{"compound": "SnGeO4", "space_group": "I-4m2, no. 119", "method": "SevenNet-l3i5+D3(BJ) (machine-learned potential)", "elastic constant C44 [GPa]": 48.94, "Poisson's ratio (Hill average)": 0.334, "longitudinal speed of sound in a polycrystal [km/s]": 6.362, "transverse speed of sound in a polycrystal [km/s]": 3.177, "elastic Debye temperature [K]": 458.6}
{"compound": "BaCaMnO4", "space_group": "Fmm2, no. 42", "method": "DFT-r2SCAN", "net magnetic moment [μB/atom]": 0.00}
{"compound": "MoSn2S3Se3", "space_group": "R3, no. 146", "method": "r2SCAN+rVV10", "density of states within about 0.2 eV of the Fermi level [states/eV per atom]": 0.279}
{"compound": "BaSrRhSi", "space_group": "R3m", "method": "DFT-r2SCAN", "volume [Å³/atom]": 33.7}
{"compound": "Ni4TiSi3", "space_group": "Cmm2", "method": "OFR2", "formation energy [eV/atom]": -0.41}
{"compound": "CsH3Zn2S2O10", "space_group": "C2/m, no. 12", "method": "SevenNet-0 (machine-learned potential)", "remark": "without LO-TO splitting", "highest zone-center phonon frequency [cm-1]": 3716}
{"compound": "Ga3Se2S", "space_group": "P3m1, no. 156", "system": "+0.75% (0001) biaxial strain", "method": "MS2", "remark": "doubtful: the cell may not be fully relaxed", "calculated smallest direct gap [eV]": 1.234}
{"compound": "BaSrNb4O12", "space_group": "P2/m, no. 10", "system": "+1.2% (100) biaxial strain", "method": "DSH", "calculated smallest direct gap [eV]": 5.401, "experimental value": "unstrained Ba0.5Sr0.5Nb2O6 (alloy, P4bm): smallest direct gap = 4.4 eV (photoelectrolysis quantum efficiency)"}
{"compound": "CrB2", "space_group": "R-3m, no. 166", "method": "optB88-vdW", "density of states within about 0.2 eV of the Fermi level [states/eV per atom]": 0.417}
{"compound": "YGeTaO6", "space_group": "P-31c, no. 163", "method": "rSCAN", "remark": "doubtful: it includes the strain energy of another functional's geometry", "formation energy [eV/atom]": -2.94}
{"compound": "L12 TiPt3", "method": "DFT-r2SCAN", "mean Fermi velocity [10⁵ m/s]": 2.656}
{"compound": "WO3", "space_group": "P4/nmm", "system": "+1.5% shear strain between [001] and [100]", "method": "DFT-PBEsol", "calculated band gap [eV]": 0.53, "experimental value": "unstrained WO3 (P21/c): band gap = 2.7 eV (indirect)"}
{"compound": "Be4FeGe", "space_group": "F-43m", "method": "BEEF-vdW", "longitudinal speed of sound in a polycrystal [km/s]": 6.941, "transverse speed of sound in a polycrystal [km/s]": 3.864, "elastic Debye temperature [K]": 616.7}
{"compound": "CH4N2O", "space_group": "P21212, no. 18", "system": "under 1 GPa", "method": "rVV10", "remark": "without LO-TO splitting", "highest zone-center phonon frequency [cm-1]": 3478}
{"compound": "CdMnOS", "space_group": "Pmmn, no. 59", "system": "ferromagnetic alignment", "method": "DFT-PBEsol", "net magnetic moment [μB/atom]": 1.07}
{"compound": "Sn3SSe3Te2", "space_group": "P3m1, no. 156", "method": "N12-SX", "density of states within about 0.2 eV of the Fermi level [states/eV per atom]": 0.135}